First-principles data

| crystal | space group | system | theory | remark | result |
|---|---|---|---|---|---|
| TbBi<sub>3</sub>Se<sub>6</sub> | P2<sub>1</sub>/m | - | HSE06 | 4f levels left out | calculated band gap 1.4 eV |
| CuAu-ordered GaSb<sub>0.5</sub>As<sub>0.5</sub> | - | - | HSE06 | - | complexity factor of the holes in HSE06 0.7; hole mass in HSE06, in the lightest direction 0.26 mₑ; hole mass in HSE06, in the heaviest direction 0.37 mₑ; least vertical distance from the holes' band to the next, near its edge, in HSE06 0.09 eV; assured complexity factor of the holes in HSE06 0.7; assured density-of-states mass of the holes in HSE06 0.23 mₑ |
| BaZn<sub>2</sub>O<sub>3</sub> | Cmc2<sub>1</sub> | - | HSE06 | - | calculated band gap 3.6 eV |
| Ag<sub>2</sub>HgSiTe<sub>2</sub>S<sub>2</sub> | C2 | - | r2SCAN | - | electronic permittivity by r2SCAN 8.84 |
| Sc2InS4 | C2/m | - | r2SCAN | - | formation energy -1.7 eV/atom |
| AgVP<sub>2</sub>Te<sub>6</sub> | P1 | - | r²SCAN+rVV10 | - | formation energy -0.1 eV/atom |
| Sr<sub>14</sub>Nb<sub>12</sub>O<sub>42</sub>N | P-1 | no spin | r2SCAN | - | formation energy -3.1 eV/atom |
| Ga<sub>4</sub>GeAs<sub>2</sub>Se(110) surface | I-42m | - | r²SCAN+rVV10 | - | surface energy 0.8 J/m2 |
| ZrCd | P4/nmm | - | r2SCAN | - | formation energy -0.1 eV/atom |
| MgGa<sub>2</sub>GeN<sub>4</sub> | I-42m | gap: HSE06, wavelength: 589, thickness: 500 | r2SCAN | - | calculated Kane energy of the transition across the least direct gap 3.84 eV |
| Ag<sub>3</sub>Cd | I4/mmm | - | r²SCAN+rVV10 | - | volume 18 Å³/atom |
| Na<sub>2</sub>CaSnS<sub>4</sub>(101) surface | I-4 | - | r2SCAN | perhaps lowered by a distortion | surface energy 0.5 J/m2 |